r2SCAN gives Ti on Hf's site next to interstitial F in monoclinic HfO2 [P21/c] (in its lowest form at each charge) (remark: the pair may not be bound; not checked against measurements) a charge-state transition level (2-/3-) referenced to the VBM of 4.57 eV, a pressure coefficient of the (-2/-3) transition level relative to the valence band maximum of 34 meV/GPa and a shift per unit pressure of the (-2/-3) trap depth measured from the conduction band edge, EC − ET of -29 meV/GPa.
DD-RSH-CAM predicts that Re substituting for Zr in m-O2Zr (remark: spin-orbit coupling matters here, and is left out; less sure for a partly filled d or f shell) has a charge-state transition level (0/-) referenced to the VBM of 5.34 eV and a charge-state transition level (0/-) under the CBM of 0.95 eV.
DD-RSH-CAM gives Cr on Ga's site in alpha-Ga2O3 [R-3c] (remark: less sure for a partly filled d or f shell; the host's gap may be too wide; this method missed its lab check) a charge-state transition level (2+/+) referenced to the VBM of 1.11 eV, a charge-state transition level (2+/+) under the CBM of 4.80 eV, a charge-state transition level (+/0) referenced to the VBM of 1.59 eV and a charge-state transition level (+/0) under the CBM of 4.31 eV.
HSE06 predicts that the in-layer O interstitial in free-standing BiOCl monolayer (remark: the same atoms are lower as another defect; such values missed their lab check) has a charge-state transition level (2+/0) referenced to the VBM of 0.69 eV, a charge-state transition level (2+/0) under the CBM of 3.08 eV and a position of the +2/0 defect transition level relative to E_vac of -7.49 eV.
r2SCAN gives As substituting for O in α-quartz O2Si (net spin 0 μB at charge +1 and 1 μB at charge 0) (remark: the spin is unsure; a lower state was found; this method missed its lab check) a charge-state transition level (+/0) referenced to the VBM of 1.66 eV and a charge-state transition level (+/0) under the CBM of 4.94 eV.
r2SCAN predicts that interstitial Cu in amorphous TeO2 (mean over cells' lowest sites) (remark: not checked against measurements; a learned potential made the glass) has a charge-state transition level (2+/+) referenced to the VBM of 1.26 eV and a charge-state transition level (+/-) referenced to the VBM of 1.84 eV.
r²SCAN+rVV10 + SOC predicts that tellurium ad-atom on a single freestanding sheet of 2H-phase WTe2 (remark: such values missed their lab check) has a charge-state transition level (0/-) referenced to the VBM of 1.38 eV, a charge-state transition level (0/-) under the CBM of -0.53 eV and a position of the 0/-1 defect transition level relative to E_vac of -3.21 eV.
DD-RSH-CAM predicts that P on Se's site in wurtzite CdSe [P63mc] (remark: spin-orbit coupling matters here, and is left out; a lower state may be missing; a charge may not be stable; this method missed its lab check) has a charge-state transition level (+/0) referenced to the VBM of 0.57 eV, a charge-state transition level (+/0) under the CBM of 1.54 eV, a charge-state transition level (0/-) referenced to the VBM of 0.75 eV and a charge-state transition level (0/-) under the CBM of 1.35 eV. Measurements on CdSe (P63mc) find a defect level above the valence band of 120 meV, or 0.12 eV (for P, acceptor).